triclinic AgCuAs₂O₄ (P1, no. 1); B1WC (remark: doubtful: it includes the strain energy of another functional's geometry); energy of mixing ΔE_mix (reference states: CuAsO₂ and AgAsO₂, both in space group C2): 27.55 meV/atom